DFT results

With r2SCAN+rVV10, we obtain for Ag8Hg16In7TcSe32 in P1, no. 1 (remark: the magnetic order is undecided) a maximum on-site magnetic moment of 2.43 μB, a J_s of 0.00 T, a magnitude of the spin polarization at the Fermi level of 0.00 % and a FM stabilisation energy against the most favourable competing order of -2 meV per magnetic atom.
Calculations on ZrTe in P-6m2 with r2SCAN+rVV10 yield a shear modulus of 61 GPa and a Young's modulus (Y) of 152 GPa.